Relaxed structures from a DFT study of these cases:
- an O vacancy with added S near the interface of amorphous HfO2 on amorphous InGaZnO4
- an O vacancy near the interface of amorphous HfO2 on amorphous InGaZnO4

They can include metastable forms and reference structures, such as a clean host or a free molecule. Learned potentials proposed many of the starting structures, and made any amorphous part.

A periodic cell (Ga20Hf40In20O159SZn20), relaxed in r2SCAN:
260
Lattice="11 0 0 0 11 0 0 0 26.3517" pbc="T T T"
O 7.833 1.039 0.048
O 6.049 8.392 0.09
In 1.72 9.311 0.23
O 4.371 5.707 0.449
O 5.166 0.081 0.452
Ga 0.864 4.355 0.718
O 3.439 8.275 0.683
In 9.481 2.193 0.884
O 10.363 5.603 0.913
Zn 5.255 2.014 0.998
O 0.223 7.975 1.115
O 7.609 9.785 1.533
Zn 7.011 7.557 1.598
O 7.196 5.466 1.698
In 4.841 9.593 1.835
O 0.767 10.313 1.841
In 1.893 1.068 1.921
In 9.706 9.623 1.851
O 0.785 2.882 1.998
O 1.852 5.405 1.96
Zn 7.284 0.609 2.086
O 3.682 2.172 2.187
In 3.645 6.631 2.225
O 6.65 2.447 2.349
Ga 8.994 5.539 2.293
O 8.823 7.5 2.288
Ga 0.664 6.795 2.475
O 9.284 0.843 2.598
O 9.226 3.676 2.67
O 5.382 7.779 2.765
O 3.218 10.479 2.843
Zn 2.953 3.799 2.857
Zn 6.183 4.232 2.852
O 1.989 7.855 3.148
O 4.517 4.915 3.434
O 5.855 10.898 3.404
O 10.476 5.959 3.648
Ga 1.621 9.651 3.578
Zn 4.245 0.982 3.732
In 0.127 3.877 3.805
Zn 8.141 2.497 3.887
O 10.377 9.351 3.914
O 1.255 0.681 4.08
O 7.713 6.03 4.466
In 9.164 7.668 4.5
In 10.227 0.438 4.589
O 2.032 4.043 4.552
In 5.841 7.242 4.726
Ga 6.861 10.44 4.846
O 3.726 6.894 4.934
O 7.332 8.712 4.959
O 6.775 3.302 5.078
O 8.2 0.742 5.196
O 10.219 2.657 5.188
O 3.783 1.792 5.408
O 2.115 9.517 5.431
In 3.689 4.863 5.502
Ga 7.313 4.874 5.852
In 2.058 0.69 6.088
Ga 3.064 8.097 6.113
Zn 5.455 2.211 6.154
O 6.042 0.169 6.34
O 5.69 5.677 6.271
O 9.981 7.608 6.423
O 0.012 10.824 6.489
O 4.804 8.597 6.685
Zn 0.447 8.888 6.735
Ga 10.647 3.118 6.935
Ga 7.8 1.028 7.082
O 0.182 4.842 7.206
O 8.444 4.927 7.29
O 1.878 7.525 7.374
O 3.331 4.529 7.511
Ga 9.857 6.139 7.478
Ga 4.969 10.234 7.525
O 1.024 1.988 7.622
Zn 5.629 7.074 7.647
O 9.227 2.202 7.743
O 3.244 10.874 7.727
O 6.523 2.256 7.804
Zn 1.781 5.686 8.015
O 8.558 10.648 8.036
In 10.454 0.483 8.468
O 7.283 7.336 8.549
O 0.723 9.679 8.818
In 7.841 3.578 8.927
Zn 2.142 2.373 9.098
Ga 4.294 4.623 9.141
O 5.904 10.49 9.062
O 4.561 6.593 9.168
O 10.523 6.705 9.158
In 7.691 9.207 9.202
Ga 2.483 10.149 9.262
Zn 5.665 1.547 9.553
O 3.985 2.77 9.578
O 6.132 4.604 9.708
Ga 0.06 8.344 9.931
O 9.562 4.03 9.993
O 2.519 5.482 9.957
O 3.721 9.027 9.999
O 2.16 0.591 10.323
In 6.387 6.607 10.428
O 9.44 9.015 10.445
O 10.091 1.015 10.497
O 7.357 2.234 10.543
Ga 3.264 7.225 10.459
Ga 9.826 5.717 10.598
O 1.318 2.948 10.821
O 1.508 7.915 11.016
O 6.581 8.772 11.04
Ga 5.038 9.876 11.092
O 5.075 0.709 11.241
O 8.3 6.427 11.232
In 8.235 0.592 11.492
Ga 1.836 4.596 11.468
Zn 0.69 0.338 11.563
In 3.439 1.91 11.601
In 10.368 2.968 11.667
O 0.197 5.378 11.787
O 4.612 6.73 11.837
O 3.454 3.984 12.116
Zn 7.092 3.288 12.243
In 8.645 8.202 12.328
O 0.431 9.853 12.657
O 4.372 9.463 12.803
Ga 4.453 5.25 12.91
Ga 1.094 8.197 12.921
O 8.444 10.177 12.897
O 10.767 1.424 13.085
O 7.288 1.558 13.117
O 2.652 1.052 13.323
O 5.976 4.331 13.331
O 2.045 6.589 13.412
O 10.409 7.406 13.352
S 9.035 4.199 13.463
Zn 5.589 8.245 13.525
O 1.15 3.823 13.579
O 7.28 7.552 13.748
Zn 10.121 10.613 13.874
Hf 0.209 5.597 13.997
Zn 3.236 10.3 14.078
Hf 1.265 2.037 14.41
O 1.865 8.755 14.735
O 4.168 5.462 14.778
Hf 7.157 0.938 14.932
Zn 8.236 6.893 15.204
O 5.465 2.237 15.295
Hf 2.951 7.076 15.284
Hf 5.641 4.242 15.409
O 4.719 8.117 15.356
O 8.789 10.828 15.431
O 0.501 0.198 15.497
O 9.933 5.936 15.725
O 1.468 5.672 15.786
O 5.806 10.716 15.823
O 8.22 2.315 15.925
O 2.674 2.491 15.902
O 10.92 2.686 15.939
O 7.252 5.28 15.958
O 3.142 10.669 16.003
Hf 9.12 4.112 16.285
Hf 9.877 1.025 16.584
Hf 4.299 1.191 16.601
O 7.627 8.101 16.706
Hf 1.306 9.696 16.655
Hf 5.817 8.933 16.826
O 10.746 8.175 17.082
O 2.389 7.773 17.171
O 5.293 4.224 17.41
Hf 1.649 3.274 17.496
Hf 0.571 6.376 17.471
O 10.809 4.337 17.595
O 5.156 7.299 17.941
O 10.403 10.522 17.872
O 5.716 1.377 18.065
O 8.291 4.449 18.064
Hf 6.666 5.886 18.199
Hf 9.026 8.717 18.154
O 9.291 1.919 18.336
O 3.341 2.209 18.306
O 2.194 10.242 18.336
O 2.041 5.098 18.538
O 5.022 9.822 18.544
O 7.862 10.313 18.561
O 0.901 1.982 18.748
Hf 3.489 8.435 19.037
O 8.076 7.101 19.096
Hf 5.113 3.117 19.179
Hf 9.83 3.727 19.347
O 10.551 6.036 19.331
Hf 9.616 0.399 19.666
Hf 2.461 0.772 19.724
O 1.591 7.713 19.672
Hf 6.236 0.188 19.76
O 5.837 5.125 19.79
O 9.922 8.792 20
O 6.758 2.397 20.166
O 4.463 1.204 20.392
Hf 1.359 5.718 20.401
O 0.45 0.09 20.618
O 8.63 4.723 20.594
O 4.201 7.495 20.65
O 2.933 9.844 20.612
O 9.635 2.165 20.804
O 4.05 3.779 20.809
O 0.411 3.991 20.767
O 8.053 0.117 20.917
Hf 9.217 6.673 20.897
Hf 0.735 9.05 21.064
O 2.197 1.925 21.421
O 5.923 9.874 21.451
Hf 4.626 5.647 21.639
Hf 7.454 3.48 21.71
O 0.129 6.97 21.754
O 7.829 7.794 21.819
Hf 0.323 2.208 21.916
O 2.503 5.885 22.025
Hf 4.056 2.282 22.335
O 6.487 5.155 22.317
Hf 4.131 9.175 22.275
Hf 7.856 9.738 22.397
O 2.034 8.639 22.613
O 10.03 9.505 22.57
O 3.972 0.168 22.842
O 6.091 2.369 22.863
O 8.952 5.692 22.89
O 5.049 7.355 23.095
O 4.121 4.253 23.237
O 8.623 2.919 23.267
O 0.568 0.787 23.468
O 0.348 3.376 23.54
Hf 1.492 6.921 23.488
Hf 7.226 6.7 23.555
O 8.482 0.087 24.004
O 7.245 8.726 24.114
O 3.208 2.071 24.286
Hf 9.649 4.412 24.357
Hf 10.355 10.392 24.381
O 6.086 0.271 24.545
O 3.915 9.234 24.519
Hf 7.233 1.992 24.592
O 0.061 5.996 24.64
O 2.927 6.32 24.723
Hf 4.087 0.214 24.872
O 5.867 5.813 24.886
O 0.577 8.604 24.891
Hf 1.165 2.038 25.028
Hf 3.999 4.337 25.208
O 8.447 6.31 25.297
Hf 4.561 7.401 25.338
O 5.543 3.009 25.694
O 8.222 3.576 25.652
Hf 7.243 10.016 25.787
O 10.743 0.794 25.921
O 10.725 3.346 25.941
Hf 10.122 7.26 25.906
O 9.272 9.24 25.918
O 2.247 3.671 26.01
O 2.351 0.382 26.114
Zn 6.931 4.92 26.234

A periodic cell (Ga20Hf40In20O159SZn20, charge +3, net moment 1 μB), relaxed in r2SCAN:
260
Lattice="11 0 0 0 11 0 0 0 26.3517" pbc="T T T"
O 7.902 1.005 0.013
O 6.128 8.373 0.059
In 1.762 9.306 0.259
O 5.208 0.068 0.462
O 4.473 5.691 0.47
Ga 0.92 4.351 0.722
O 3.499 8.273 0.684
In 9.502 2.198 0.876
O 10.411 5.605 0.917
Zn 5.275 2 0.997
O 0.257 7.982 1.125
O 7.663 9.78 1.516
Zn 7.063 7.584 1.607
O 7.25 5.492 1.694
In 1.937 1.074 1.932
In 4.868 9.599 1.854
In 9.747 9.616 1.859
O 0.796 10.324 1.857
O 0.86 2.9 2.02
O 1.903 5.417 1.96
Zn 7.305 0.596 2.067
O 3.727 2.185 2.205
In 3.688 6.636 2.214
O 6.686 2.454 2.327
Ga 9.044 5.551 2.299
O 8.869 7.513 2.313
Ga 0.709 6.801 2.485
O 9.284 0.878 2.621
O 9.275 3.689 2.655
Zn 6.182 4.248 2.76
O 5.425 7.786 2.761
Zn 2.981 3.804 2.888
O 3.246 10.489 2.859
O 2.034 7.863 3.159
O 5.905 10.899 3.428
O 4.559 4.936 3.453
Ga 1.643 9.656 3.586
Zn 4.29 0.985 3.728
O 10.52 5.972 3.664
Zn 8.163 2.517 3.834
In 0.165 3.89 3.795
O 10.412 9.366 3.935
O 1.265 0.708 4.082
O 7.749 6.041 4.476
In 9.2 7.68 4.519
In 10.239 0.464 4.577
O 2.061 4.073 4.593
In 5.885 7.225 4.71
Ga 6.888 10.436 4.885
O 3.78 6.929 4.977
O 7.349 8.706 5.021
O 6.851 3.285 5.092
O 10.248 2.707 5.201
O 8.233 0.721 5.255
O 3.813 1.795 5.404
O 2.144 9.553 5.442
In 3.725 4.893 5.515
Ga 7.344 4.875 5.838
In 2.071 0.73 6.059
Zn 5.489 2.239 6.092
Ga 3.095 8.141 6.128
O 5.721 5.668 6.304
O 6.066 0.173 6.395
O 9.97 7.654 6.474
O 0.014 10.834 6.487
Zn 0.462 8.909 6.736
O 4.805 8.617 6.795
Ga 10.668 3.207 6.924
Ga 7.799 1.086 7.094
O 8.412 5.002 7.331
O 0.135 4.92 7.375
O 1.895 7.605 7.403
O 3.338 4.598 7.549
Ga 4.917 10.287 7.537
O 1.046 2.054 7.581
Ga 9.805 6.232 7.579
O 9.239 2.276 7.732
Zn 5.658 7.068 7.668
O 6.492 2.326 7.784
O 3.203 10.94 7.759
Zn 1.794 5.767 7.968
O 8.497 10.815 8.259
In 10.503 0.56 8.392
O 7.289 7.325 8.651
In 7.843 3.601 8.87
O 0.671 9.743 8.884
Zn 2.177 2.423 9.044
O 5.784 10.56 9.136
Ga 4.286 4.7 9.172
O 4.622 6.606 9.248
In 7.575 9.244 9.184
O 10.336 6.904 9.295
Ga 2.443 10.2 9.288
Zn 5.591 1.559 9.483
O 3.982 2.872 9.633
O 6.138 4.562 9.964
O 2.472 5.662 9.963
O 9.416 4.153 10.08
Ga 10.943 8.525 10.065
O 3.688 9.115 10.084
O 2.177 0.664 10.346
O 10.274 1.126 10.411
O 7.366 2.104 10.399
Ga 3.247 7.34 10.505
In 6.371 6.684 10.557
O 9.284 9.282 10.579
O 1.334 3.081 10.738
Ga 9.698 5.839 10.686
O 1.43 8.036 11.086
O 6.542 8.862 11.069
Ga 5.042 10.046 11.121
In 8.467 0.524 11.177
O 5.079 0.93 11.353
Ga 1.753 4.755 11.382
O 8.239 6.53 11.475
In 3.332 2.02 11.646
In 10.413 3.019 11.555
Zn 6.41 3.305 11.595
Zn 0.793 0.4 11.698
O 0.044 5.315 11.864
O 4.568 6.847 11.901
O 3.243 4.08 12.235
In 8.562 8.42 12.439
O 0.11 9.87 12.582
Ga 4.345 5.339 12.914
O 4.426 9.702 12.857
O 7.971 10.594 12.909
O 10.546 1.467 13.039
Ga 1.025 8.305 12.958
O 7.692 2.206 13.112
O 5.858 4.272 13.124
O 2.33 1.051 13.23
S 8.569 3.49 13.433
O 2.068 6.643 13.367
O 10.366 7.468 13.363
Zn 5.503 8.379 13.612
O 0.781 3.804 13.717
O 7.238 7.776 13.839
Zn 9.984 10.679 13.895
Hf 0.284 5.709 14.049
Zn 3.214 10.452 14.104
Hf 1.044 2.021 14.53
Hf 7.049 0.714 14.62
O 1.906 8.852 14.634
O 4.139 5.461 14.776
O 5.323 2.028 14.864
Zn 8.021 6.703 15.132
O 9.58 5.514 15.152
Hf 3.009 7.17 15.242
Hf 5.48 4.029 15.286
O 4.753 8.155 15.416
O 8.607 10.613 15.352
O 0.296 0.14 15.522
O 7.924 2.093 15.845
O 10.488 2.514 15.804
O 1.367 5.953 15.789
O 5.793 10.702 15.793
O 2.414 2.534 15.934
O 7.024 5.062 15.996
O 3.037 10.822 16.014
Hf 9.026 3.917 16.241
Hf 9.568 0.89 16.566
Hf 4.377 1.27 16.564
Hf 1.333 9.726 16.637
O 7.664 7.733 16.784
Hf 5.971 8.987 16.983
O 4.798 3.499 17.052
O 2.486 7.854 17.143
O 10.758 8.088 17.102
O 10.975 4.338 17.432
Hf 1.777 3.259 17.704
Hf 0.82 6.471 17.698
O 10.136 10.481 17.934
O 5.767 1.27 18.03
O 8.467 4.567 17.995
O 5.234 7.329 17.982
Hf 6.881 5.976 18.092
Hf 9.037 8.611 18.197
O 9.235 1.985 18.273
O 7.431 9.898 18.251
O 3.281 1.968 18.37
O 1.961 10.256 18.378
O 4.851 9.842 18.518
O 2.215 5.056 18.634
O 0.753 2.058 18.908
Hf 3.58 8.313 19.041
Hf 5.148 2.978 19.145
O 8.122 7.046 19.217
Hf 9.984 3.773 19.283
O 5.91 4.856 19.325
O 10.65 5.916 19.353
O 1.626 7.579 19.566
Hf 6.276 0.091 19.703
Hf 9.856 0.569 19.671
Hf 2.537 0.642 19.811
O 10.03 8.599 19.981
O 6.816 2.252 20.15
O 4.533 1.129 20.408
O 8.707 4.666 20.543
Hf 1.479 5.673 20.529
O 4.227 7.324 20.637
O 3.008 9.732 20.584
O 8.228 10.889 20.6
O 0.543 0.057 20.685
O 9.667 2.225 20.85
O 4.185 3.748 20.82
O 0.494 3.995 20.815
Hf 9.308 6.591 20.941
Hf 0.753 8.984 21.079
O 2.276 1.917 21.428
O 6.015 9.844 21.427
Hf 7.558 3.391 21.644
Hf 4.649 5.576 21.746
O 0.239 6.921 21.778
O 7.926 7.76 21.811
Hf 0.41 2.228 21.952
O 6.572 5.136 22.163
O 2.562 5.818 22.16
Hf 4.191 9.143 22.3
Hf 7.951 9.698 22.329
Hf 4.142 2.234 22.35
O 10.148 9.463 22.526
O 2.113 8.599 22.594
O 4.04 0.116 22.835
O 6.169 2.34 22.836
O 9.022 5.66 22.88
O 5.111 7.325 23.096
O 8.666 2.918 23.285
O 4.2 4.202 23.28
O 0.632 0.782 23.471
Hf 7.286 6.676 23.523
O 0.421 3.373 23.567
Hf 1.553 6.93 23.576
O 8.551 0.055 23.91
O 7.322 8.708 24.055
O 3.262 2.012 24.28
Hf 9.703 4.387 24.376
Hf 10.41 10.386 24.367
O 6.14 0.256 24.548
O 3.974 9.198 24.51
Hf 7.261 1.998 24.602
O 0.109 5.979 24.66
O 2.991 6.301 24.78
Hf 4.143 0.182 24.886
O 5.926 5.772 24.851
O 0.647 8.584 24.896
Hf 1.23 2.008 25.049
Hf 4.067 4.322 25.255
O 8.498 6.293 25.275
Hf 4.64 7.384 25.35
O 5.59 2.968 25.685
O 8.276 3.561 25.68
Hf 7.309 9.991 25.754
O 10.793 0.764 25.912
Hf 10.166 7.252 25.911
O 9.325 9.227 25.886
O 10.786 3.325 25.956
O 2.314 3.644 26.029
O 2.407 0.362 26.132
Zn 7.029 4.964 26.223

A periodic cell (Ga20Hf40In20O159SZn20, charge +2, net moment 2 μB), relaxed in r2SCAN:
260
Lattice="11 0 0 0 11 0 0 0 26.3517" pbc="T T T"
O 7.883 1.013 0.01
O 6.102 8.381 0.066
In 1.749 9.321 0.238
O 5.2 0.071 0.449
O 4.428 5.701 0.455
Ga 0.91 4.356 0.726
O 3.474 8.277 0.68
In 9.482 2.205 0.878
O 10.406 5.612 0.915
Zn 5.269 2.01 0.991
O 0.251 7.989 1.117
O 7.645 9.784 1.521
Zn 7.042 7.562 1.6
O 7.226 5.472 1.709
In 4.858 9.594 1.839
O 0.787 10.323 1.845
In 1.923 1.071 1.935
In 9.734 9.624 1.851
O 0.857 2.901 2.023
O 1.888 5.414 1.967
Zn 7.296 0.597 2.073
O 3.719 2.174 2.2
In 3.677 6.626 2.218
O 6.697 2.448 2.304
Ga 9.029 5.544 2.285
O 8.855 7.507 2.29
Ga 0.692 6.799 2.474
O 9.29 0.865 2.609
O 9.27 3.684 2.657
Zn 6.202 4.221 2.84
O 5.408 7.782 2.761
O 3.235 10.477 2.849
Zn 2.971 3.794 2.881
O 2.018 7.856 3.154
O 4.545 4.916 3.45
O 5.884 10.895 3.412
Ga 1.636 9.646 3.581
Zn 4.269 0.971 3.728
O 10.503 5.969 3.654
Zn 8.178 2.49 3.844
In 0.155 3.89 3.805
O 10.402 9.354 3.922
O 1.264 0.68 4.084
O 7.733 6.04 4.466
In 9.19 7.669 4.505
In 10.237 0.441 4.585
O 2.054 4.055 4.588
In 5.867 7.23 4.717
Ga 6.881 10.43 4.858
O 6.805 3.304 5.028
O 3.761 6.9 4.957
O 7.348 8.703 4.99
O 8.215 0.733 5.213
O 10.235 2.675 5.188
O 3.793 1.78 5.402
O 2.138 9.52 5.441
In 3.721 4.868 5.516
Ga 7.331 4.867 5.823
In 2.067 0.689 6.072
Zn 5.479 2.217 6.08
Ga 3.088 8.104 6.124
O 5.717 5.665 6.299
O 6.053 0.159 6.358
O 9.983 7.61 6.449
O 0.018 10.813 6.49
Zn 0.458 8.881 6.73
O 4.815 8.583 6.752
Ga 10.656 3.139 6.926
Ga 7.798 1.04 7.079
O 0.164 4.86 7.289
O 8.425 4.954 7.295
O 1.897 7.548 7.396
O 3.352 4.537 7.547
Ga 9.839 6.164 7.529
Ga 4.949 10.243 7.523
O 1.029 1.997 7.601
O 9.235 2.215 7.739
O 6.501 2.299 7.748
Zn 5.686 7.064 7.673
O 3.232 10.9 7.749
Zn 1.801 5.706 7.972
O 8.532 10.681 8.091
In 10.463 0.489 8.435
O 7.308 7.311 8.655
In 7.823 3.586 8.863
O 0.693 9.685 8.85
Zn 2.201 2.392 9.012
O 5.843 10.505 9.097
Ga 4.307 4.65 9.181
O 4.63 6.564 9.219
O 10.439 6.778 9.233
In 7.653 9.229 9.224
Ga 2.459 10.154 9.267
Zn 5.612 1.508 9.48
O 3.996 2.804 9.605
O 9.49 4.103 9.969
O 6.142 4.527 9.983
O 2.503 5.573 9.958
Ga 0.004 8.406 9.999
O 3.707 9.051 10.034
O 2.14 0.603 10.326
O 7.34 2.114 10.359
O 10.156 1.024 10.48
In 6.392 6.636 10.543
Ga 3.272 7.27 10.485
O 9.378 9.1 10.536
Ga 9.753 5.768 10.646
O 1.367 3.007 10.742
O 1.473 7.966 11.066
O 6.571 8.812 11.07
Ga 5.041 9.941 11.104
O 5.053 0.799 11.292
Ga 1.805 4.677 11.407
O 8.278 6.428 11.429
In 8.309 0.674 11.466
In 10.422 2.954 11.471
In 3.357 1.945 11.599
Zn 0.743 0.336 11.65
Zn 6.57 3.284 11.765
O 0.098 5.261 11.841
O 4.575 6.77 11.867
O 3.327 4.011 12.21
In 8.611 8.327 12.395
O 0.212 9.852 12.65
O 4.396 9.562 12.829
Ga 4.39 5.291 12.929
Ga 1.055 8.244 12.936
O 7.346 1.863 13.027
O 8.168 10.37 12.998
O 10.575 1.475 13.103
O 2.405 1.005 13.225
O 5.932 4.318 13.225
S 8.821 3.661 13.331
O 10.398 7.405 13.324
O 2.075 6.592 13.392
Zn 5.57 8.364 13.646
O 0.933 3.785 13.724
O 7.266 7.666 13.79
Zn 10.005 10.621 13.926
Hf 0.298 5.656 14.044
Zn 3.205 10.354 14.061
Hf 1.15 1.997 14.499
O 1.885 8.781 14.654
Hf 7.124 0.824 14.757
O 4.15 5.445 14.794
O 5.396 2.14 15.197
Zn 8.121 6.756 15.155
Hf 3.009 7.123 15.266
Hf 5.584 4.138 15.379
O 9.749 5.662 15.364
O 4.758 8.12 15.43
O 0.355 0.139 15.522
O 8.664 10.698 15.459
O 7.239 5.081 15.85
O 1.411 5.863 15.828
O 5.781 10.687 15.768
O 8.136 2.197 15.854
O 2.593 2.475 15.905
O 10.801 2.598 16.001
O 3.046 10.704 15.974
Hf 9.096 4.017 16.323
Hf 9.713 0.96 16.604
Hf 4.318 1.127 16.613
Hf 1.311 9.669 16.622
O 7.6 7.737 16.8
Hf 5.937 8.99 16.975
O 10.729 8.109 17.113
O 2.455 7.842 17.151
O 5.267 4.196 17.368
O 10.86 4.417 17.543
Hf 1.63 3.232 17.557
Hf 0.775 6.47 17.694
O 5.763 1.406 18.025
O 5.175 7.392 18.045
O 10.096 10.493 17.957
O 8.321 4.519 18.061
Hf 6.703 5.919 18.168
Hf 8.963 8.605 18.204
O 9.271 2.01 18.316
O 3.326 2.148 18.304
O 7.366 9.895 18.297
O 1.974 10.271 18.342
O 4.767 9.98 18.424
O 2.126 5.009 18.6
O 0.827 1.972 18.833
Hf 3.517 8.421 19.042
Hf 5.128 3.124 19.173
O 8.073 7.029 19.208
Hf 9.893 3.812 19.36
O 10.61 5.956 19.401
O 1.611 7.59 19.565
Hf 6.229 0.178 19.681
Hf 9.81 0.557 19.695
O 5.844 5.123 19.749
Hf 2.499 0.732 19.754
O 9.977 8.632 19.991
O 6.773 2.369 20.159
O 4.49 1.189 20.373
Hf 1.453 5.655 20.503
O 8.663 4.717 20.609
O 2.942 9.811 20.577
O 8.159 10.956 20.613
O 0.513 0.078 20.679
O 4.223 7.498 20.669
O 4.072 3.778 20.808
O 0.468 3.979 20.812
O 9.655 2.232 20.861
Hf 9.271 6.657 20.954
Hf 0.735 9.01 21.076
O 2.237 1.92 21.421
O 5.971 9.907 21.41
Hf 4.694 5.639 21.643
Hf 7.497 3.454 21.702
O 0.225 6.941 21.779
O 7.865 7.8 21.82
Hf 0.379 2.226 21.971
O 2.586 5.888 22.091
Hf 4.101 2.273 22.34
O 6.552 5.151 22.303
Hf 4.166 9.16 22.277
Hf 7.89 9.741 22.329
O 10.107 9.495 22.517
O 2.081 8.637 22.591
O 4.01 0.151 22.828
O 6.135 2.345 22.844
O 9.013 5.723 22.909
O 5.108 7.36 23.094
O 4.189 4.236 23.238
O 8.644 2.954 23.296
O 0.62 0.789 23.481
Hf 1.54 6.944 23.538
O 0.396 3.389 23.573
Hf 7.267 6.711 23.563
O 8.531 0.104 23.899
O 7.306 8.753 24.069
O 3.245 2.056 24.277
Hf 9.682 4.42 24.393
Hf 10.377 10.401 24.363
O 6.122 0.269 24.54
O 3.946 9.22 24.507
Hf 7.251 2.005 24.604
O 0.104 5.998 24.659
O 2.974 6.306 24.746
Hf 4.123 0.203 24.866
O 5.907 5.807 24.879
O 0.623 8.603 24.882
Hf 1.21 2.024 25.058
Hf 4.04 4.336 25.21
O 8.483 6.306 25.307
Hf 4.604 7.396 25.347
O 5.579 2.996 25.682
O 8.26 3.572 25.692
Hf 7.275 10.008 25.768
O 10.769 0.778 25.912
Hf 10.157 7.269 25.909
O 9.304 9.246 25.885
O 10.766 3.336 25.963
O 2.293 3.663 26.017
O 2.391 0.384 26.121
Zn 6.966 4.933 26.245
